First-principles data

* Fm-3m CaS(100) on P21/c Pb2O3(10-1): r²SCAN+rVV10 W$_{sep}$ 0.70 J/m², smallest cross-interface atomic separation 2.28 Å, interface dipole (ID) -0.56 eV
* Fd$\bar{3}$m Ag$_2$MoO$_4$ (111) on top of P2$_1$/c XeF$_4$ (100): r²SCAN+rVV10 W$_{sep}$ 0.64 J/m², smallest cross-interface atomic separation 1.95 Å, interface dipole (ID) -1.11 eV
* Pm-3m SmRh(110) on Pm-3m FeCo(110): r²SCAN+rVV10 W$_{sep}$ 3.12 J/m², smallest cross-interface atomic separation 2.62 Å, contact potential -1.62 eV
* P6/mmm YCu5(11-21) on Im-3m Fe(100): r²SCAN+rVV10 W$_{sep}$ 3.27 J/m², smallest cross-interface atomic separation 2.38 Å, contact potential 0.12 eV
* Im-3m Ta(110) on C2/c CaGa4O7(100): r²SCAN+rVV10 (remark: this method failed a lab check: work of separation) W$_{sep}$ 2.83 J/m²
* Pd(111) on NaTaO3(001) (orthorhombic perovskite structure): r²SCAN+rVV10 (remark: this method failed a lab check: a work of adhesion's change between two substrates) W$_{sep}$ 1.00 J/m², min(W$_{sep}$, 2γ_metal) 1.00 J/m², Young's contact angle 118 degrees
* P4$_2$/mnm MgH$_2$ (101) on top of I4$_1$/amd NbBO$_4$ (110): r²SCAN+rVV10 W$_{sep}$ 2.15 J/m², smallest cross-interface atomic separation 1.81 Å
* Pnma LaInO$_3$ (110) on top of P6$_3$/mmc InGaO$_3$ (0001): r²SCAN+rVV10 W$_{sep}$ 2.41 J/m², smallest cross-interface atomic separation 1.79 Å, interface dipole (ID) -0.96 eV
* P4$_2$/mnm TaO$_2$ (100) on top of P6/mmm SrAg$_5$ (0001): r²SCAN+rVV10 W$_{sep}$ 0.99 J/m², smallest cross-interface atomic separation 2.44 Å, contact potential 0.66 eV
* Ta-terminated ε-Fe2N-type Ta$_2$N (10$\bar{1}$1)/Li (110) interface: r²SCAN+rVV10 W$_{sep}$ 2.45 J/m², min(W$_{sep}$, 2γ_metal) 1.10 J/m², Young's contact angle 0 degrees, equilibrium interfacial distance d$_0$ 1.41 Å
* P6/mmm YB$_2$ (10$\bar{1}$1) on top of Pm$\bar{3}$m ScRh$_3$ (111): r²SCAN+rVV10 W$_{sep}$ 3.58 J/m², smallest cross-interface atomic separation 2.14 Å, contact potential -1.01 eV
* P4/mcc TaTe$_4$ (110) on top of P4$_2$/nmc Nb$_4$O$_5$ (100): r²SCAN+rVV10 W$_{sep}$ 2.15 J/m², smallest cross-interface atomic separation 2.77 Å, contact potential -0.31 eV